When Ti6Mo2Al3Co [Cmmm] is calculated with optPBE-vdW (remark: doubtful: it includes the strain energy of another functional's geometry), the E_mix (ref. Ti3MoAl2 and Ti3MoCo2, both Cmmm) is 11.78 meV per atom.